| Formula | Symmetry | Theory | Average electron effective mass [m_0] |
|---|---|---|---|
| wolframite-type magnesium tungstate | P2/c, No. 13 | r2SCAN meta-GGA | 2.33 |
| tetragonal Ba$_{3}$ZnP$_{2}$S | P4/mmm, No. 123 | DFT (PBE) | 0.43 |
| rhombohedral Sc$_{3}$GaH$_{12}$ | R$\bar{3}$m, No. 166 | r2SCAN meta-GGA | 1.11 |
| monoclinic In$_{4}$AlP$_{4}$As | Cm, No. 8 | DFT (PBE) | 0.06 |